Calculated properties

Calculations on Fr3Ni2O4 (space group P21/m) with r2SCAN+U yield a shortest Ni–O distance of 1.81 angstrom and a shortest Fr–O distance of 2.94 angstrom. With r2SCAN+rVV10, we obtain for monoclinic Cs6H2Br3F (space group No. 12) a shortest Cs–F distance of 3.04 angstrom, a shortest Cs–H distance of 3.17 angstrom and a shortest Cs–Br distance of 3.53 angstrom. With r2SCAN+rVV10, we obtain for orthorhombic Ba2Bi3 (space group No. 52) a distance between nearest bismuth atoms of 3.07 angstrom and a shortest Ba–Bi distance of 3.57 angstrom. Calculations on triclinic Ca2LaRuO6 (space group No. 2) with DFT (r2SCAN) yield a shortest Ru–O distance of 1.95 angstrom, a shortest Ca–O distance of 2.25 angstrom and a shortest La–O distance of 2.41 angstrom. With DFT (r2SCAN), we obtain for cubic YRuRhSn (space group No. 216) a shortest Ru–Sn distance of 2.85 angstrom, a shortest Y–Rh distance of 2.85 angstrom and a shortest Y–Ru distance of 2.85 angstrom. With DFT (r2SCAN), we obtain for ScPt5 (space group C2/m) a distance between nearest platinum atoms of 2.78 angstrom and a shortest Sc–Pt distance of 2.79 angstrom. Calculations on La2ZnSnO6 (space group R-3) with DFT (r2SCAN) yield a shortest Sn–O distance of 2.05 angstrom, a shortest Zn–O distance of 2.09 angstrom and a shortest La–O distance of 2.38 angstrom. Calculations on orthorhombic InSn2S3 (space group No. 71) with DFT (r2SCAN) yield a shortest In–S distance of 2.86 angstrom and a shortest Sn–S distance of 2.87 angstrom. With r2SCAN+rVV10, we obtain for monoclinic La6Rh2IrTe3 (space group No. 12) a shortest La–Ir distance of 2.92 angstrom, a shortest La–Rh distance of 2.94 angstrom and a shortest La–Te distance of 3.30 angstrom. With r2SCAN+rVV10, we obtain for monoclinic Ca2LaInSe4 (space group No. 10) a shortest Ca–Se distance of 2.94 angstrom, a shortest La–Se distance of 3.00 angstrom and a shortest In–Se distance of 3.11 angstrom. Calculations on Sc2CuZn2 (space group C2/m) with DFT (r2SCAN) yield a shortest Cu–Zn distance of 2.46 angstrom and a shortest Sc–Cu distance of 2.74 angstrom. Calculations on monoclinic NaAuGeTe3 (space group No. 11) with r2SCAN+rVV10 yield a shortest Au–Te distance of 2.68 angstrom, a shortest Ge–Te distance of 2.71 angstrom and a shortest Na–Te distance of 3.19 angstrom. Calculations on orthorhombic Ag5Au6Al (space group No. 65) with DFT (r2SCAN) yield a shortest Au–Al distance of 2.80 angstrom and a shortest Ag–Au distance of 2.82 angstrom. Calculations on monoclinic Cs3EuP2S8 (space group No. 4) with r2SCAN+rVV10 yield a shortest P–S distance of 2.01 angstrom, a shortest Eu–S distance of 2.91 angstrom and a shortest Cs–S distance of 3.44 angstrom. Calculations on tetragonal Zr2TiAuC (space group No. 123) with DFT (r2SCAN) yield a shortest Ti–C distance of 2.10 angstrom, a shortest Zr–C distance of 2.25 angstrom and a shortest Zr–Au distance of 3.08 angstrom. With DFT (r2SCAN), we obtain for rhombohedral Li8NpO6 (space group No. 148) a shortest Li–O distance of 1.88 angstrom and a shortest Np–O distance of 2.25 angstrom.